First-principles data

## Li3S3Sm (space group R-3)
r2SCAN shifted to the HSE06 gap results
remark: 4f levels left out
onset of direct absorption at 1 per μm: 4.14 eV
calculated onset above band gap: 0.33 eV
onset of direct absorption at 10 per μm: 4.30 eV
direct absorption at 589 nm: 0.00 per μm
efficiency of an ideal solar cell 0.5 μm thick by direct absorption: 0.0 %